With N12, we obtain for an indium dopant on a gallium site (In_Ga) in ZnGaAsS (R3m) (1 in 13) (remark: doubtful: it includes the strain energy of another functional's geometry) a ΔE_sub of 0.67 eV.
With N12, we obtain for the (1 1 0) facet of CaRhN (P4/mmm) (12.6 Å film) a density of electronic states g(E) within roughly 0.2 eV on either side of the Fermi level of 0.429 states/eV per atom.
Calculations on Sc3AuGa2 (P4/mmm) with GGA-PBEsol yield a bulk modulus B of 94 GPa.
Calculations on the (110) surface of CaNbO4 (P-1) (11.2 Å film) with HSE06 hybrid DFT yield a computed band gap Eg of 4.59 eV.
Calculations on Ba₃BiO (R-3m) with r2SCAN meta-GGA yield an atomic volume of 32.3 Å^3/atom.
With DFT-LDA, we obtain for a potassium dopant on a cesium site (K_Cs) (14-fold site) in Cs₃PtH₅ (P4/mbm) (1 in 12) a computed largest energy gap near the Fermi level of 1.942 eV and a computed highest occupied to lowest unoccupied eigenvalue gap of 1.942 eV.
With GGA-PBEsol, we obtain for the (1 1 0) facet of Sc₈C₂N₃ (C2/m) (11.0 Å film) a density of electronic states g(E) within roughly 0.2 eV on either side of the Fermi level of 0.799 states/eV per atom.
Calculations on the (1 1 0) facet of Nb₈In (I4/mmm) (13.9 Å film) with r2SCAN meta-GGA yield an average nearest-neighbor distance of 2.799 angstrom, a film thickness (nucleus to nucleus) of 11.75 angstrom and a shortest interatomic distance of 2.735 angstrom.
With r2SCAN meta-GGA, we obtain for an antimony dopant on an aluminum site (Sb_Al) in PdAl₂ (Fm-3m) (1 in 32) (remark: doubtful) a density of electronic states g(E) within roughly 0.4 eV on either side of the Fermi level of 0.319 states/eV per atom.
Calculations on Y₃Ag₂Al₇ (C2/m) with r2SCAN+rVV10 yield a density of electronic states g(E) within roughly 0.4 eV on either side of the Fermi level of 0.338 states/eV per atom.
Calculations on the (110) surface of Zr3Fe2Ir (P4/mmm) (6.8 Å film) with r2SCAN meta-GGA yield a density of electronic states g(E) within roughly 0.2 eV on either side of the Fermi level of 0.828 states/eV per atom, a spin polarization around the Fermi energy of -39.58 % and a highest spin moment of any atom of 2.637 μ_B.
With r2SCAN meta-GGA, we obtain for a neutral titanium vacancy (Vac_Ti) in Zr₂Ti₂VC₅ (R-3m) (40-atom cell) an average outward relaxation of the first-neighbor shell around the defect of 0.075 angstrom and a maximum host-atom displacement Δr_max of 0.093 angstrom.
With HSE06 hybrid DFT, we obtain for Ca substituting for Cu in stannite Cu2CdSnS4 (I-42m) (12.5% Ca) a computed highest occupied to lowest unoccupied eigenvalue gap of 0.000 eV.
Calculations on an aluminum dopant on an iron site (Al_Fe) in Fe₂PtNi (I4/mmm) (1 in 16) with GGA-PBEsol (remark: doubtful) yield a total magnetic moment per cell of 46.93 μ_B.
With r2SCAN meta-GGA, we obtain for a cadmium dopant on a zinc site (Cd_Zn) in ZnReF₆ (R-3) (1 in 4) a total magnetic moment per cell of 12 μ_B and a highest spin moment of any atom of 1.787 μ_B.
With r2SCAN meta-GGA, we obtain for Cs₂PbBr₄ (C2/m) a formation energy per atom of -1.75 eV per atom.
With r2SCAN meta-GGA, we obtain for a cadmium dopant on a gold site (Cd_Au) in AuCuIn₂Te₄ (I-4) (1 in 5) an a of 6.360 angstrom, a c-axis lattice parameter of 12.75 angstrom, a mean dopant–neighbour distance over the 4 closest atoms of 2.841 angstrom and a volumetric strain based on volume per atom of 1.482 %.
With PBEsol+DMFT, we obtain for Mn6Al11Tl (Amm2) (middle pair) (remark: not the ground state) a largest screened d-shell local moment in the paramagnetic phase of 2.289 μ_B and a maximum instantaneous local moment of a d shell of 2.805 μ_B.
With r2SCAN meta-GGA, we obtain for a neutral phosphorus vacancy (V_P) (site 1 of 5) in Ga₅Al₂P₅As₂ (Cm) (28-atom cell) an average outward relaxation of the first-neighbor shell around the defect of -0.172 angstrom and a maximum host-atom displacement Δr_max of 0.594 angstrom.
Calculations on a molybdenum dopant on a copper site (Mo_Cu) in beta-PdCu (1 in 16) with r2SCAN meta-GGA yield a ΔE_sub of 0.27 eV.
Calculations on HfZr₃VN₅ (I4mm) with MACE-MPA-0 (machine-learned potential) (remark: not the ground state) yield a c44 of 94.07 GPa, a Poisson's ratio (Hill) of 0.296, a polycrystalline longitudinal elastic wave velocity vl of 7.056 km/s, a transverse acoustic velocity vT in polycrystalline form of 3.798 km/s and a θD from elastic constants of 557.3 K.
With GGA-PBEsol, we obtain for neutral selenium on the sulfur site (Se_S) (site 1 of 2) in Ge₇S₂Se₂Te₃ (Cm) (56-atom cell, from the pure elements) an energy of formation of 0.04 eV.
With r2SCAN+SOC, we obtain for the (0 1 0) facet of Pd₃Ag₂Sn (Cmmm) (6.1 Å film) a work function φ of 4.35 eV.
With r2SCAN meta-GGA, we obtain for InGa₅Bi₆ (C2/m) a mean In–neighbor distance (12 nearest neighbors) of 3.367 angstrom and a mean Ga–neighbor distance (12 nearest neighbors) of 3.362 angstrom.